First-principles data

1. monoclinic ordered CuTe₀.₅S₁.₅(1 1 0) surface in Cc, terminated by Te over S and Cu, from the bulk band edges: DFT-HSE06 ionization potential (IP) 5.5 eV